Task: estimate the PET-MAD-S 1.6 (machine-learned potential) result for ordered Hf1.5Ti0.5CS (P-3m1) (P-3m1 ordering, 5% unlike pairs).
Answer: formation energy per atom -1.5 eV atom⁻¹